Calculated properties

wurtzite AlN (P6₃mc, hexagonal), Mn_{Al}, N↑ − N↓ equivalent to 2 μB at q = +2 and 3 μB at q = +1 | DD-r2SCAN (remark: such barriers missed their lab check, and real ones can be far lower) | Eb,p (classical, CC diagram, q = +1 before capture): 0.02 eV | Eb (Marcus), hole capture, q = +1: 0.01 eV
zinc-blende GaAs (F4̄3m, cubic), O_{As}, N↑ − N↓ equivalent to 1 μB at q = 0 and 0 μB at q = -1 | DD-r2SCAN (remark: one charge is never the lowest (negative U); one vibration describes it poorly; the carrier changes its orbital on the way; such barriers missed their lab check, and real ones can be far lower) | classical barrier for electron capture at charge state 0 (configuration-coordinate diagram): 0.05 eV
diamond-cubic Ge (Fd-3m), C on Ge's site next to N on Ge's site, net spin 1 μB at charge 0 and 0 μB at charge -1 | HISS (remark: from an extrapolated curve; such barriers missed their lab check, and real ones can be far lower) | Eb,p (classical, CC diagram, q = -1 before capture): 0.40 eV
InGaZnO₄ (P2/m, monoclinic), N_{O}–Li_{Zn} complex, ordered-cation model, O site with local environment Ga×2, Zn×2, mean 2.03 Å, N↑ − N↓ equivalent to 1 μB at q = +1 and 0 μB at q = 0 | HISS (remark: one charge is never the lowest (negative U); such barriers missed their lab check, and real ones can be far lower) | classical barrier for electron capture at charge state +1 (configuration-coordinate diagram): 0.00 eV | Marcus barrier height for electron trapping at the defect with charge +1: 0.01 eV | Eb,p (classical, CC diagram, q = 0 before capture): 0.10 eV | Eb (Marcus), hole capture, q = 0: 0.05 eV
beta-Ga2O3 (C2/m), interstitial O, net spin 1 μB at charge +1 and 0 μB at charge 0 | hybrid DFT (HSE06) (remark: the host also self-traps holes; such barriers missed their lab check, and real ones can be far lower) | Eb,p (classical, CC diagram, q = 0 before capture): 0.00 eV | Eb (Marcus), hole capture, q = 0: 0.00 eV
cubic Y₂O₃, N_{O}, N↑ − N↓ equivalent to 1 μB at q = 0 and 0 μB at q = -1 | hybrid DFT (HSE06) (remark: such barriers missed their lab check, and real ones can be far lower) | classical barrier for electron capture at charge state 0 (configuration-coordinate diagram): 1.08 eV | Marcus barrier height for electron trapping at the defect with charge 0: 1.06 eV
zinc-blende InP (F4̄3m, cubic), Ta_{In}, N↑ − N↓ equivalent to 1 μB at q = +1 and 2 μB at q = 0 | HISS (remark: from an extrapolated curve; such barriers missed their lab check, and real ones can be far lower) | Eb,p (classical, CC diagram, q = 0 before capture): 1.46 eV
tetragonal GeO₂, Au_{Ge}, total magnetic moment 0 μB for q = +1 and 1 μB for q = 0, metastable configuration at q = 0 | DFT (r2SCAN) (remark: the carrier changes its orbital on the way; from an extrapolated curve; such barriers missed their lab check, and real ones can be far lower) | classical barrier for electron capture at charge state +1 (configuration-coordinate diagram): 0.01 eV
zinc-blende SiC, Pt_{Si}, N↑ − N↓ equivalent to 2 μB at q = 0 and 3 μB at q = -1 | DD-r2SCAN (remark: the spin is unsure; the carrier changes its orbital on the way; such barriers missed their lab check, and real ones can be far lower) | classical barrier for electron capture at charge state 0 (configuration-coordinate diagram): 0.16 eV | Marcus barrier height for electron trapping at the defect with charge 0: 0.19 eV | Eb (Marcus), hole capture, q = -1: 2.08 eV
sapphire (Al₂O₃), V_{O}–Y_{Al} complex, total magnetic moment 0 μB for q = +2 and 1 μB for q = +1, metastable configuration at q = +2 | DD-r2SCAN (remark: such barriers missed their lab check, and real ones can be far lower) | Eb,p (classical, CC diagram, q = +1 before capture): 1.49 eV | Eb (Marcus), hole capture, q = +1: 1.39 eV
monoclinic HfO₂ (P2₁/c, monoclinic), Hᵢ–Ca_{Hf} complex, total magnetic moment 1 μB for q = -2 and 0 μB for q = -3, metastable configuration at q = -2 | hybrid DFT (HSE06) (remark: one charge is never the lowest (negative U); the pair isn't bound at some charges; such barriers missed their lab check, and real ones can be far lower) | classical barrier for electron capture at charge state -2 (configuration-coordinate diagram): 0.03 eV | Marcus barrier height for electron trapping at the defect with charge -2: 0.07 eV
hexagonal GaN, Hᵢ–Fᵢ complex, total magnetic moment 1 μB for q = +1 and 0 μB for q = 0, metastable configuration at q = 0 | hybrid DFT (HSE06) (remark: the same atoms are lower as another defect; such barriers missed their lab check, and real ones can be far lower) | classical barrier for electron capture at charge state +1 (configuration-coordinate diagram): 0.39 eV